DFT results

According to SCAN, Ba2ScAsS5O (space group I4mm) (remark: doubtful: it includes the strain energy of another functional's geometry) has an alloy formation enthalpy from the Fm-3m parent compounds Ba2ScAsO6 and Ba2ScAsS6 of 42.88 meV atom⁻¹.